Simulation summary

Within LAK ΔSCF on r²SCAN geometries, an O atom (bonded to 2 Ti at 2.02 to 2.19 Å and 2 Zr at 2.14 to 2.23 Å; 1.6 Å into the orthorhombic Hf0.5Zr0.5O2 from the electrode's outer plane that the polarization points away from) in a stack of orthorhombic Hf0.5Zr0.5O2 thin film between (111)-oriented TiN electrodes, with 5.6 additional oxygen atoms per square nanometer (remark: atoms' shifts narrowly missed their lab check; one small model of the interface; the oxide has a head-to-head domain wall; the shift's zero is unsure by a few tenths of an eV) is found to have a core-level O 1s binding-energy shift (relative to the mean line 3 to 5.5 Å from the metal in the orthorhombic Hf0.5Zr0.5O2) of -1.19 eV.
Within hybrid DFT (HSE06), a carbon-on-oxygen substitution (CO) in MgO (charge 0, spin 1, about D3d symmetry, nucleus: O with 6 Mg at 2.08 to 2.11 Å, 3.03 Å from the atom with the most spin, mean of 6 alike) is found to have a principal ¹⁷O hyperfine value (smallest in size) of 0.23 MHz, a principal ¹⁷O hyperfine value (middle in size) of 0.36 MHz, a principal ¹⁷O hyperfine value (largest in size) of -2.71 MHz and a core-polarization part of the isotropic ¹⁷O hyperfine coupling of 0.60 MHz.
Er-doped rocksalt AlN with 25% of the cation sites substituted (fully relaxed, single Al36Er12N48 SQS) was studied in r²SCAN+rVV10, where its volume per cation site equals 20.03 Å³.
Within HSE06-D3(BJ)//r²SCAN+rVV10, the reaction GaCH3(g) → GaCH3* (adsorption of a growth species) on GaAs(111)B-2×2 free of foreign adsorbates (surface cell area 1.66 nm²) (remark: not checked against measurements; a bond of the slab itself opens) is found to have an adsorption energy (negative if bound) of -2.14 eV.
Within DFT (r2SCAN), an O atom (bonded to 1 In and 2 Ga; 2.89 Å from the defect) at an O vacancy (charge +2; the missing O was bonded to 2 In and 2 Ga; nearest metals In at 2.3 Å, Ga at 2.5 Å, In at 2.6 Å, Ga at 3.0 Å and Ga at 3.3 Å) in underdense amorphous InGaZnO4 of density 5.53 g/cm³ (remark: such values missed their lab check; a learned potential made the glass) is found to have a quadrupole coupling C_Q of ¹⁷O of 5.60 MHz and a field-gradient asymmetry η of 0.51.
Within B3LYP-D4/C-PCM, the third transition state in the aqueous cleavage of the Si-N bond of Si(NH2)2F-N(SiH3)2 (a cluster model of silicon nitride) by water (3 further explicit waters, in pure water, associative path; at this point: H transfer) is found to have a Si-N distance (bond to the leaving group) of 1.754 Å and a magnitude of the imaginary frequency of 1008 cm-1.
The removal of one surface atom as SnF4(g) on hydroxylated rutile SnO2(110), with 4.7 terminal OH and 4.7 bridging OH per nm², after replacing 7.0 OH per nm² by F (surface unit cell of 1.29 nm²) was studied in rev-vdW-DF2//r²SCAN+rVV10 (remark: not checked against measurements; an upper bound; sensitive to the slab's thickness), where its removal energy (at the easiest site found, with any ligands taken from the surface) equals 6.19 eV.
Within r²SCAN+rVV10, a free-standing (112) film of 8 cation layers cut from tetragonal (P42/nmc) HfO2 (indexed on a 3.6 × 3.6 × 5.2 Å cell, with 1 NH3 taken up on each face per 36 Å² cell) (remark: not checked against measurements) is found to have an energy of the crystal that it was cut from relative to the bulk monoclinic (P21/c) phase of 127.8 meV per cation.
Within DFT (r2SCAN), Ir on Si's site in diamond cubic Si (Fd-3m) (neutral, 1 unpaired electron) (remark: rough, as its electronic state depends on the k-points) is found to have a distance from Ir to Si (the 3 nearest Si) of 2.31 Å, a stretching force constant between Ir and Si (the 3 nearest Si) of 10.8 eV/Å², a distance from Ir to Si (the 4th nearest Si) of 2.33 Å and a stretching force constant between Ir and Si (the 4th nearest Si) of 10.1 eV/Å².
Within DFT (r2SCAN), an O atom (bonded to 4 In; 2.87 Å from the defect) at interstitial H (charge -1; as H on metal; nearest metals Zn at 1.6 Å, Zn at 1.7 Å, Zn at 2.9 Å, In at 2.9 Å and Ga at 3.0 Å) in a-In–Ga–Zn–O with cation ratio In:Ga:Zn = 5:1:3 (remark: not checked against measurements; a learned potential made the glass; usually not the lowest form at this charge; without the cell's charged background, about 0.2 eV higher per unit of positive charge; with the core hole its sign may differ) is found to have an initial-state O 1s binding-energy shift (relative to its element's mean in the defect-free film) of 0.18 eV and an initial-state O 1s binding-energy shift (relative to the same atom without the defect) of 0.20 eV.
Within DFT-PBEsol, WRh3 (P63/mmc, #194) (remark: not checked against measurements) is found to have a product ρλ of resistivity and mean free path (constant mean free path, along a) of 11.2 ×10⁻¹⁶ Ω m², a product ρλ of resistivity and mean free path (constant mean free path, along c) of 8.10 ×10⁻¹⁶ Ω m² and a product ρλ of resistivity and mean free path (constant mean free path, averaged over directions) of 9.94 ×10⁻¹⁶ Ω m².
Within ωB97M-V/SMD//B3LYP-D4, aqueous Si–C hydrolysis by H2O in SiC or SiCO modeled as a Si(OH)3-CH2SiH3 cluster (in neat water with 3 additional explicit waters, associative route) (remark: this method missed its lab check) is found to have a Gibbs energy barrier at 25 °C (largest rise from the reactants or any minimum reached first) of 183.2 kJ/mol and a log10 of the Eyring rate per bond in s⁻¹ (25 °C, in pure water) of -19.3.
Within DFT-PBEsol, C randomly substituted for N in HfN (Fm-3m, #225) (2.9 defects per 100 lattice sites, i.e. 6% of the N sublattice) is found to have a density of 14.0 g/cm³ and a volume change from the perfect crystal with as many sites (uncertain by 0.5 points or more) of 0.5 %.
Within DFT (r2SCAN), an oxygen interstitial (O_i) in TiAl3 (I4/mmm, #139) (in equilibrium with O2 at 1 bar, compound phases excluded) (remark: not checked against measurements; beyond the dilute limit, so only a formal value) is found to have a log10 of the solubility in O atoms per host atom (100 °C) of 26.0, a log10 of the solubility in O atoms per host atom (400 °C) of 12.6 and a log10 of the solubility in O atoms per host atom (800 °C) of 6.5.
Co/Si-terminated CoSi(100) with one Si atom 3.0 Å below the surface replaced by Cu was studied in RPBE on rescaled rev-vdW-DF2 geometries (remark: the same calculation in rev-vdW-DF2 missed its lab check on pure metals), where its segregation energy (from the like site 4.4 Å deep, negative if this site is favored) equals 0.02 eV.
Within transition-state theory on r²SCAN+rVV10, the reaction O-H* + MoO2Cl2 → O-MoO2Cl* + HCl at a full inhibitor layer of butylamine (bound by BuNH2 + OH* → C4H10N* + H2O; 3.6 per nm²) on amorphous Al2O3 with 7.2 OH per nm² (1.11 nm² cell, gas at 10 Pa) (remark: not checked against measurements; an unconfirmed saddle; one patch of a glass that a learned potential made; the separated products may be too high; the slab has a lower form; with estimated vibrations) is found to have a log10 of the net rate per site in s⁻¹, ignoring competing reactions (250 °C) of 2.5, a log10 of the net rate per site in s⁻¹, ignoring competing reactions (400 °C) of 1.8 and a log10 of the net rate per site in s⁻¹, ignoring competing reactions (550 °C) of 1.4.
SiI2OCH(CH3)2(ads) on Si-terminated TiSi2(111), C54 phase was studied in rev-vdW-DF2, where its shortest bond from adsorbate O to surface Si equals 1.89 Å, its shortest bond from adsorbate Si to surface Ti equals 2.53 Å, its shortest bond from adsorbate Si to surface Si equals 2.76 Å, its C-C bond length within the adsorbate equals 1.51 Å, its C-O bond length within the adsorbate equals 1.50 Å and its O-Si bond length within the adsorbate equals 1.79 Å.
An O atom (bonded to 2 In and 1 Ga; 3.47 Å from the defect) at an O vacancy (charge +2; the missing O was bonded to 3 In and 1 Ga; nearest metals Ga at 2.1 Å, In at 2.3 Å, In at 2.4 Å, In at 2.8 Å and Zn at 2.9 Å) in a-In–Ga–Zn–O with cation ratio In:Ga:Zn = 3:2:1 was studied in HSE06 on r²SCAN geometries (remark: such values missed their lab check; a learned potential made the glass; includes a lasting rearrangement of the glass), where its quadrupole coupling C_Q of ¹⁷O equals 5.96 MHz.
the gas-phase dissociative electron attachment e⁻ + MoO(Me-amd) → Mo(Me-amd)⁻ + O (Me-amd: N,N'-dimethylacetamidinato) was studied in ωB97M-V//ωB97X-D3(BJ) (remark: not checked against measurements; a ground state's spin is unsure), where its thermochemical threshold energy at 0 K equals 6.63 eV.
the gas-phase dissociative electron attachment e⁻ + CHClBrI → CHClBr⁻ + I was studied in ωB97M-V//ωB97X-D3(BJ) (remark: not checked against measurements), where its thermochemical threshold energy at 0 K equals 0.29 eV.
Within transition-state theory with Eckart tunneling on ωB97M-V//ωB97X-D3(BJ), the gas-phase ligand exchange WCl6 + SiH(CH3)3 → WHCl5 + SiCl(CH3)3 (remark: not checked against measurements; part of the path wasn't followed, so the barrier may be higher) is found to have a log10 of the rate constant in cm³ molecule⁻¹ s⁻¹ (100 °C, high-pressure limit) of -21.0, a log10 of the rate constant in cm³ molecule⁻¹ s⁻¹ (200 °C, high-pressure limit) of -19.6, a log10 of the rate constant in cm³ molecule⁻¹ s⁻¹ (300 °C, high-pressure limit) of -18.6 and a log10 of the rate constant in cm³ molecule⁻¹ s⁻¹ (400 °C, high-pressure limit) of -18.0.
The etch reaction 1/2 La2O3(s) + 3 HCl(g) + 2 PMe3(g) → LaCl3(PMe3)2(g) + 1.5 H2O(g) of crystalline La2O3 (P-3m1) was studied in HSE06-D3(BJ)//r²SCAN+rVV10 (remark: only r2SCAN+rVV10 has a lab check's verdict; the last uptake includes an O atom's return to its site), where its overall reaction energy per atom removed equals -1.77 eV.
the reaction Al(CH3)3* → Al(CH3)2* + CH3* on Al/Sc-terminated Al3Sc(111) precovered with 8.6 Cl per nm² (1.16 nm² surface supercell) was studied in rev-vdW-DF2 (remark: this method missed its lab check on clean surfaces' barriers), where its activation barrier from the adsorbed reactant equals 1.10 eV and its energy of the transition state relative to the gas-phase reactant equals 0.56 eV.
monoclinic (P21/c) Hf0.5Zr0.5O2 with Sb on 6.25% of the cation sites and compensating vacancies on 1.56% of the O sites (stress-free, one quasi-random Hf15Zr15Sb2O63 cell) was studied in r²SCAN+rVV10 (remark: not checked against measurements), where its mean optical permittivity equals 4.87.